DFT results

Q: What does harmonic transition-state theory on optB88-vdW//rev-vdW-DF2 give for the reaction Ir(C2H4)2(Cp)* + O* → Ir(cyclo[CCHCHCHCH])(C2H4)2* + OH* on Ir(100) (remark: the same calculation in rev-vdW-DF2 missed its lab check on barriers; a lower minimum lies just before the saddle; DFT didn't follow the whole path)?
A: The log10 of the forward rate constant in s⁻¹ (200 °C, per site at unit coverages) is 11.2, the log10 of the forward rate constant in s⁻¹ (300 °C, per site at unit coverages) is 11.4 and the log10 of the forward rate constant in s⁻¹ (400 °C, per site at unit coverages) is 11.5.